[binary-encounter-Bethe (BEB) theory on G0W0 levels//ωB97X-D3(BJ)] gaseous CH2(SiCl3)2, name: bis(trichlorosilyl)methane (remark: not checked against measurements): electron-impact total ionization cross section (TICS) at 100 eV = 26.5 Å², electron-impact total ionization cross section (TICS) at 200 eV = 20.3 Å², electron-impact total ionization cross section (TICS) at 500 eV = 11.6 Å², electron-impact total ionization cross section (TICS) at 1000 eV = 6.93 Å²
[binary-encounter-Bethe (BEB) theory on G0W0 levels//ωB97X-D3(BJ)] gaseous CMe4, name: neopentane (remark: not checked against measurements): electron-impact total ionization cross section (TICS) at 100 eV = 14.5 Å², electron-impact total ionization cross section (TICS) at 200 eV = 11.4 Å², electron-impact total ionization cross section (TICS) at 500 eV = 6.60 Å², electron-impact total ionization cross section (TICS) at 1000 eV = 3.98 Å²
[binary-encounter-Bethe (BEB) theory on G0W0 levels//ωB97X-D3(BJ)] gaseous SiH2(OMe)2, name: dimethoxysilane (remark: not checked against measurements): electron-impact total ionization cross section (TICS) at 100 eV = 12.7 Å², electron-impact total ionization cross section (TICS) at 200 eV = 10.3 Å², electron-impact total ionization cross section (TICS) at 500 eV = 6.16 Å², electron-impact total ionization cross section (TICS) at 1000 eV = 3.76 Å²
[binary-encounter-Bethe (BEB) theory on G0W0 levels//ωB97X-D3(BJ)] gaseous Si(CH2SiMe3)F3, name: trifluoro(trimethylsilylmethyl)silane (remark: not checked against measurements): electron-impact total ionization cross section (TICS) at 100 eV = 20.2 Å², electron-impact total ionization cross section (TICS) at 200 eV = 16.6 Å², electron-impact total ionization cross section (TICS) at 500 eV = 10.0 Å², electron-impact total ionization cross section (TICS) at 1000 eV = 6.16 Å²
[binary-encounter-Bethe (BEB) theory on G0W0 levels//ωB97X-D3(BJ)] gaseous SnFI3, name: fluorotriiodotin (remark: not checked against measurements): electron-impact total ionization cross section (TICS) at 100 eV = 18.3 Å², electron-impact total ionization cross section (TICS) at 200 eV = 13.6 Å², electron-impact total ionization cross section (TICS) at 500 eV = 7.64 Å², electron-impact total ionization cross section (TICS) at 1000 eV = 4.54 Å²
[binary-encounter-Bethe (BEB) theory on G0W0 levels//ωB97X-D3(BJ)] gaseous YBr3, name: yttrium tribromide (remark: not checked against measurements): electron-impact total ionization cross section (TICS) at 100 eV = 16.0 Å², electron-impact total ionization cross section (TICS) at 200 eV = 11.9 Å², electron-impact total ionization cross section (TICS) at 500 eV = 6.67 Å², electron-impact total ionization cross section (TICS) at 1000 eV = 3.96 Å²
[binary-encounter-Bethe (BEB) theory on G0W0 levels//ωB97X-D3(BJ)] gaseous InCl3(OH2), name: aquatrichloroindium (remark: not checked against measurements): electron-impact total ionization cross section (TICS) at 100 eV = 15.9 Å², electron-impact total ionization cross section (TICS) at 200 eV = 12.8 Å², electron-impact total ionization cross section (TICS) at 500 eV = 7.66 Å², electron-impact total ionization cross section (TICS) at 1000 eV = 4.69 Å²
[binary-encounter-Bethe (BEB) theory on G0W0 levels//ωB97X-D3(BJ)] gaseous CF3Br, name: bromotrifluoromethane (remark: not checked against measurements): electron-impact total ionization cross section (TICS) at 100 eV = 8.51 Å², electron-impact total ionization cross section (TICS) at 200 eV = 7.37 Å², electron-impact total ionization cross section (TICS) at 500 eV = 4.67 Å², electron-impact total ionization cross section (TICS) at 1000 eV = 2.93 Å²
[binary-encounter-Bethe (BEB) theory on G0W0 levels//ωB97X-D3(BJ)] gaseous Ti(OMe)4, name: tetramethoxotitanium (remark: not checked against measurements): electron-impact total ionization cross section (TICS) at 100 eV = 23.2 Å², electron-impact total ionization cross section (TICS) at 200 eV = 19.2 Å², electron-impact total ionization cross section (TICS) at 500 eV = 11.6 Å², electron-impact total ionization cross section (TICS) at 1000 eV = 7.13 Å²
[binary-encounter-Bethe (BEB) theory on G0W0 levels//ωB97X-D3(BJ)] gaseous RuO3F, name: fluorotrioxoruthenium (remark: not checked against measurements): electron-impact total ionization cross section (TICS) at 100 eV = 9.86 Å², electron-impact total ionization cross section (TICS) at 200 eV = 8.79 Å², electron-impact total ionization cross section (TICS) at 500 eV = 5.68 Å², electron-impact total ionization cross section (TICS) at 1000 eV = 3.58 Å²
[binary-encounter-Bethe (BEB) theory on G0W0 levels//ωB97X-D3(BJ)] gaseous WH2Cl4, name: tetrachlorodihydridotungsten (remark: not checked against measurements): electron-impact total ionization cross section (TICS) at 100 eV = 18.6 Å², electron-impact total ionization cross section (TICS) at 200 eV = 14.4 Å², electron-impact total ionization cross section (TICS) at 500 eV = 8.24 Å², electron-impact total ionization cross section (TICS) at 1000 eV = 4.95 Å²
[binary-encounter-Bethe (BEB) theory on G0W0 levels//ωB97X-D3(BJ)] gaseous YCl2(OSiMe3), name: dichloro(trimethylsiloxo)yttrium (remark: not checked against measurements): electron-impact total ionization cross section (TICS) at 100 eV = 24.7 Å², electron-impact total ionization cross section (TICS) at 200 eV = 19.3 Å², electron-impact total ionization cross section (TICS) at 500 eV = 11.2 Å², electron-impact total ionization cross section (TICS) at 1000 eV = 6.72 Å²
[binary-encounter-Bethe (BEB) theory on G0W0 levels//ωB97X-D3(BJ)] gaseous SbHCl2, name: dichlorohydridoantimony (remark: not checked against measurements): electron-impact total ionization cross section (TICS) at 100 eV = 11.1 Å², electron-impact total ionization cross section (TICS) at 200 eV = 8.28 Å², electron-impact total ionization cross section (TICS) at 500 eV = 4.62 Å², electron-impact total ionization cross section (TICS) at 1000 eV = 2.74 Å²
[binary-encounter-Bethe (BEB) theory on G0W0 levels//ωB97X-D3(BJ)] gaseous CH2=CMeCOOMe, name: methyl methacrylate (remark: not checked against measurements): electron-impact total ionization cross section (TICS) at 100 eV = 15.4 Å², electron-impact total ionization cross section (TICS) at 200 eV = 12.6 Å², electron-impact total ionization cross section (TICS) at 500 eV = 7.55 Å², electron-impact total ionization cross section (TICS) at 1000 eV = 4.62 Å²
[binary-encounter-Bethe (BEB) theory on G0W0 levels//ωB97X-D3(BJ)] gaseous GaFI2, name: fluorodiiodogallium (remark: not checked against measurements): electron-impact total ionization cross section (TICS) at 100 eV = 13.1 Å², electron-impact total ionization cross section (TICS) at 200 eV = 10.3 Å², electron-impact total ionization cross section (TICS) at 500 eV = 6.14 Å², electron-impact total ionization cross section (TICS) at 1000 eV = 3.80 Å²
[binary-encounter-Bethe (BEB) theory on G0W0 levels//ωB97X-D3(BJ)] gaseous TaH5, name: tantalum pentahydride (remark: not checked against measurements): electron-impact total ionization cross section (TICS) at 100 eV = 7.30 Å², electron-impact total ionization cross section (TICS) at 200 eV = 5.53 Å², electron-impact total ionization cross section (TICS) at 500 eV = 3.15 Å², electron-impact total ionization cross section (TICS) at 1000 eV = 1.88 Å²
[binary-encounter-Bethe (BEB) theory on G0W0 levels//ωB97X-D3(BJ)] gaseous WF5(SH), name: pentafluoro(sulfanyl)tungsten (remark: not checked against measurements): electron-impact total ionization cross section (TICS) at 100 eV = 13.3 Å², electron-impact total ionization cross section (TICS) at 200 eV = 11.8 Å², electron-impact total ionization cross section (TICS) at 500 eV = 7.60 Å², electron-impact total ionization cross section (TICS) at 1000 eV = 4.79 Å²
[binary-encounter-Bethe (BEB) theory on G0W0 levels//ωB97X-D3(BJ)] gaseous HfF4(PH3), name: tetrafluoro(phosphine)hafnium (remark: not checked against measurements): electron-impact total ionization cross section (TICS) at 100 eV = 12.6 Å², electron-impact total ionization cross section (TICS) at 200 eV = 11.0 Å², electron-impact total ionization cross section (TICS) at 500 eV = 7.00 Å², electron-impact total ionization cross section (TICS) at 1000 eV = 4.39 Å²
[binary-encounter-Bethe (BEB) theory on Hartree-Fock orbitals with an ωB97M-V threshold] gaseous La(OAc)3, name: tris(acetato)lanthanum (remark: not checked against measurements): electron-impact total ionization cross section (TICS) at 100 eV = 25.2 Å², electron-impact total ionization cross section (TICS) at 200 eV = 21.3 Å², electron-impact total ionization cross section (TICS) at 500 eV = 13.1 Å², electron-impact total ionization cross section (TICS) at 1000 eV = 8.08 Å²
[binary-encounter-Bethe (BEB) theory on G0W0 levels//ωB97X-D3(BJ)] gaseous GeMe(OH)3, name: trihydroxy(methyl)germane (remark: not checked against measurements): electron-impact total ionization cross section (TICS) at 100 eV = 11.9 Å², electron-impact total ionization cross section (TICS) at 200 eV = 9.85 Å², electron-impact total ionization cross section (TICS) at 500 eV = 5.98 Å², electron-impact total ionization cross section (TICS) at 1000 eV = 3.67 Å²
[binary-encounter-Bethe (BEB) theory on Hartree-Fock orbitals with an ωB97M-V threshold] gaseous Y(NCO)3, name: tris(isocyanato)yttrium (remark: not checked against measurements): electron-impact total ionization cross section (TICS) at 100 eV = 15.4 Å², electron-impact total ionization cross section (TICS) at 200 eV = 13.2 Å², electron-impact total ionization cross section (TICS) at 500 eV = 8.22 Å², electron-impact total ionization cross section (TICS) at 1000 eV = 5.10 Å²
[binary-encounter-Bethe (BEB) theory on G0W0 levels//ωB97X-D3(BJ)] gaseous NbCl5(NHMe2), name: pentachloro(dimethylamine)niobium (remark: not checked against measurements): electron-impact total ionization cross section (TICS) at 100 eV = 29.5 Å², electron-impact total ionization cross section (TICS) at 200 eV = 22.9 Å², electron-impact total ionization cross section (TICS) at 500 eV = 13.2 Å², electron-impact total ionization cross section (TICS) at 1000 eV = 7.93 Å²
[binary-encounter-Bethe (BEB) theory on G0W0 levels//ωB97X-D3(BJ)] gaseous CFBr2I, name: dibromofluoroiodomethane (remark: not checked against measurements): electron-impact total ionization cross section (TICS) at 100 eV = 15.2 Å², electron-impact total ionization cross section (TICS) at 200 eV = 11.7 Å², electron-impact total ionization cross section (TICS) at 500 eV = 6.72 Å², electron-impact total ionization cross section (TICS) at 1000 eV = 4.04 Å²
[binary-encounter-Bethe (BEB) theory on G0W0 levels//ωB97X-D3(BJ)] gaseous Mn(OAc)2, name: bis(acetato)manganese (remark: not checked against measurements): electron-impact total ionization cross section (TICS) at 100 eV = 18.9 Å², electron-impact total ionization cross section (TICS) at 200 eV = 16.2 Å², electron-impact total ionization cross section (TICS) at 500 eV = 10.2 Å², electron-impact total ionization cross section (TICS) at 1000 eV = 6.34 Å²